With HSE06, we obtain for HfGeO₄ (space group Cmmm, #65) (biaxial ε∥ = -3.6%, (100) plane) a theoretical band gap of 3.6 eV.

Calculations on AlGaPd₂Co₂Mn₂ (space group P-4m2, #115) with HSE06 yield a theoretical band gap of 0.0 eV.

Calculations on Sc4Hf2TlIn (space group P4/mmm) with HSE06 yield a theoretical band gap of 0.0 eV.

With OFR2, we obtain for PtRu₅CoNb₅ (space group Imm2, #44) a theoretical band gap of 0.0 eV.